First-principles data

180° DW on (11-20) in wurtzite-type LiI, armchair inversion domain boundary, +3% biaxial strain perpendicular to the c axis by r²SCAN+rVV10 → mean bond length of Li (inside a domain) 2.785 Å, mean bond length of Li (at the wall) 2.790 Å, mean bond length of Li (at the moving wall's transition state) 2.782 Å